Q: What does r²SCAN give for LaNi4Sn (Cmmm) (remark: metallic, and in good metals electrons carry most of the heat)?
A: The ratio of bulk modulus to shear modulus is 2.51, the speed of sound (longitudinal) is 4.85 km s⁻¹, the v_t is 2.47 km s⁻¹, the Debye velocity is 2.77 km s⁻¹, the T_D is 329 K and the κ_ph,min is 0.86 W m-1 K-1.

Task: estimate the r²SCAN result for Bi2ZnB2O7 (Pba2).
Answer: ratio of bulk modulus to shear modulus 2.10, speed of sound (longitudinal) 4.90 km s⁻¹, v_t 2.65 km s⁻¹, Debye velocity 2.96 km s⁻¹, T_D 382 K and κ_ph,min 1.1 W m-1 K-1